| compound | system | functional | remark | Bader charge of C (ground state) [e] | Bader charge of C (with the core hole, counting its charge) [e] | adsorbate's gain of Bader electrons with the core hole (which overstates the charge transfer) |
|---|---|---|---|---|---|---|
| a-SiO₂ functionalized with OH at 4.1 groups/nm² | C atom (in C3H10N, which has no bond to the surface; bonded to 3 H and N) of reacted HNEtMe (turned into C3H10N (with H from the slab, with no bond to the surface)), at a coverage of 0.69/nm² | r²SCAN on r²SCAN+rVV10 geometries | one small patch, and a learned potential made the glass; the surface is metastable, as it has a lower form; other products may be lower | 0.30 | -0.78 | 0.07 |